First-principles data

MoTa2V3C3 [P3m1] / r2SCAN / D_calc: 9.852 g/cm^3 / ⟨dNN⟩: 2.076 Å / lattice parameter a: 2.998 Å / c: 14.00 Å / average Mo-site bond length (3 nearest neighbors): 2.118 Å